{"compound": "orthorhombic Mn3Sb2O4I4", "space_group": "Cmce", "method": "r2SCAN+U+rVV10", "sizes of spin moments (with spin-orbit coupling, Mn) [μB]": 4.03}
{"compound": "Na3YbCl6", "space_group": "R3", "method": "r2SCAN+rVV10", "sizes of spin moments (with spin-orbit coupling, Yb) [μB]": 0.81}
{"compound": "monoclinic YbBi2O4", "space_group": "P21/m", "method": "r2SCAN+rVV10", "sizes of spin moments (with spin-orbit coupling, Yb) [μB]": 0.49, "net spin moment (with spin-orbit coupling) [μB per formula unit]": 0.40}
{"compound": "cubic Rb2HgMnCl6", "space_group": "Fm-3m", "method": "r2SCAN+U+rVV10", "sizes of spin moments (with spin-orbit coupling, Mn) [μB]": 4.42}
{"compound": "Cs3US4", "space_group": "Cmmm", "method": "r2SCAN+rVV10", "sizes of spin moments (with spin-orbit coupling, U) [μB]": 1.07}
{"compound": "ZrW2Fe9", "space_group": "R-3m", "method": "r2SCAN", "sizes of spin moments (with spin-orbit coupling, Zr) [μB]": 0.45, "net spin moment (with spin-orbit coupling) [μB per formula unit]": 20.61}
{"compound": "monoclinic Ni2(TeO3)Cl2", "space_group": "P21/m", "method": "r2SCAN+U+rVV10", "sizes of spin moments (with spin-orbit coupling, Ni) [μB]": 1.66}
{"compound": "triclinic RaCrP2O7", "space_group": "P-1", "method": "r2SCAN+U", "sizes of spin moments (with spin-orbit coupling, Cr) [μB]": 3.11}
{"compound": "rhombohedral Ac2NbVO6", "space_group": "R-3", "method": "r2SCAN+U", "sizes of spin moments (with spin-orbit coupling, Nb) [μB]": 0.35, "sizes of spin moments (with spin-orbit coupling, V) [μB]": 2.09, "net spin moment (with spin-orbit coupling) [μB per formula unit]": 2.00}
{"compound": "Ca2UMoO6", "space_group": "R3", "method": "r2SCAN+U", "sizes of spin moments (with spin-orbit coupling, U) [μB]": 0.92, "sizes of spin moments (with spin-orbit coupling, Mo) [μB]": 1.73, "net spin moment (with spin-orbit coupling) [μB per formula unit]": 3.94}
{"compound": "HfZr2Fe4As4", "space_group": "Pm", "method": "r2SCAN", "sizes of spin moments (with spin-orbit coupling, Fe) [μB]": 2.60}
{"compound": "hexagonal CaIrO3", "space_group": "P6322", "method": "r2SCAN", "sizes of spin moments (with spin-orbit coupling, Ir) [μB]": 0.00, "net spin moment (with spin-orbit coupling) [μB per formula unit]": 0.00}